1. a-SiO2 terminated by OH at an areal density of 4.1 nm⁻², band of the Si-O stretch of OH bonded to Si (mixed with the antisymmetric Si-O stretch of O bonded to two Si; the lower in wavenumber of 2 such; one mode per cell) at the reacting site after the step O-H* + O-Si(nPr)Cl2* → (O)2Si(nPr)Cl* + HCl (earlier: Si(nPr)Cl3 binds at O-H and loses Cl as HCl), 1.5 nm² cell: PBEsol (remark: such values missed their lab check in r2SCAN+rVV10; one small patch, and a learned potential made the glass; the product may have lower forms) harmonic frequency ω 964 cm^-1